First-principles data

Formula, Symmetry, Case, Method, Remark, Result
Σ41 (338)[1-10] symmetric tilt grain boundary in bcc Ta, -, -, GGA-PBEsol, the same calculation in r2SCAN missed its lab check; may depend on the cell's size, grain boundary energy 1.200 J/m²
orthorhombic TiSi, Pnma, Ti on Si's site paired with one Si vacancy, r²SCAN, not checked against measurements; a lower path may exist; uses lower magnetic states in which it wasn't relaxed, migration volume (along c) 9.7 Å³; Vineyard attempt frequency (along c) 6.4 THz; magnitude of the saddle's imaginary frequency (along c) 3.2 THz
zinc-blende ZnSe, F4̄3m, substitutional copper impurity at the zinc site, DD-RSH-CAM, this method missed its lab check on levels, emission width at 300 K (electron capture at charge 0) 0.26 eV
gas-phase reaction HfCp2Cl2 + B(OH)(OSiH3)2 → Hf(OB(OSiH3)2)CpCl2 + CpH, -, second reactant: a molecular model of boron's hydroxyl; surface modeled: silica, ωB97M-V//ωB97X-D3(BJ), "not checked against measurements; part of the path wasn't followed, so the barrier may be higher", "activation enthalpy at 298 K (from separated reactants, singlet path) 70.6 kJ/mol"